formula  space group  system  theory  remark  result
monoclinic ZrO₂  P2₁/c  substitutional Mn on the Zr site (MnZr), charge -2, spin 5/2, about C1 symmetry, nucleus: O with 3 Zr at 2.11 to 2.20 Å and 1 Mn at 2.23 Å, 2.23 Å from the atom with the most spin, mean of 2 alike  r2SCAN on HSE06 geometries  in a test radical the isotropic part was over 25% off the all-electron value  ¹⁷O isotropic hyperfine coupling constant -6.99 MHz; anisotropic ¹⁷O hyperfine coupling constant b (A∥ = a + 2b) -0.93 MHz
ordered Hf₀.₅Zr₀.₅O₂  Pc  substitutional Mn on the Hf site (MnHf), polar orthorhombic phase, Hf and Zr in alternate (001) planes, charge 0, spin 3/2, about C1 symmetry, nucleus: O with 1 Mn at 2.00 Å, 1 Hf at 2.13 Å and 2 Zr at 2.13 to 2.31 Å, 2.0 Å from the atom with the most spin  DD-PBE0 on HSE06 geometries  -  ¹⁷O isotropic hyperfine coupling constant 0.62 MHz; anisotropic ¹⁷O hyperfine coupling constant b (A∥ = a + 2b) 2.33 MHz; ¹⁷O nuclear quadrupole coupling e²Qq/h -2.81 MHz; Voronoi spin population of the atom -0.029 electrons
m-HfO₂  -  vacancy–W complex (VO–WHf), charge 0, spin 1, on the O site with 4 Hf at a mean 2.20 Å, about C1 symmetry, nucleus: O with 2 Hf at 2.04 to 2.10 Å and 1 W at 2.06 Å, 2.06 Å from the atom with the most spin  DD-PBE0 on HSE06 geometries  -  ¹⁷O isotropic hyperfine coupling constant 1.50 MHz; anisotropic ¹⁷O hyperfine coupling constant b (A∥ = a + 2b) -3.30 MHz; ¹⁷O nuclear quadrupole coupling e²Qq/h -2.65 MHz; Voronoi spin population of the atom 0.094 electrons
corundum (Al₂O₃)  -  Zn–C complex (ZnAl–CO), charge +2, spin 1/2, about C1 symmetry, nucleus: O with 1 C at 1.42 Å and 3 Al at 1.90 to 2.16 Å, 1.42 Å from the atom with the most spin  DD-PBE0 on HSE06 geometries  -  ¹⁷O isotropic hyperfine coupling constant -10.5 MHz; anisotropic ¹⁷O hyperfine coupling constant b (A∥ = a + 2b) -13.9 MHz; ¹⁷O nuclear quadrupole coupling e²Qq/h -7.86 MHz; Voronoi spin population of the atom 0.072 electrons
cubic Y₂O₃  Ia3̄  H–Hf complex (Hᵢ–Hf_Y), charge +1, spin 1/2, on the Y site with 6 O at a mean 2.28 Å, about C1 symmetry, nucleus: O with 4 Y at 2.24 to 2.33 Å and 1 H at 2.52 Å, 2.52 Å from the atom with the most spin  DD-PBE0 on HSE06 geometries  this charge is never the stable one  ¹⁷O isotropic hyperfine coupling constant -13.3 MHz; anisotropic ¹⁷O hyperfine coupling constant b (A∥ = a + 2b) -8.69 MHz; ¹⁷O nuclear quadrupole coupling e²Qq/h -1.07 MHz; Voronoi spin population of the atom 0.049 electrons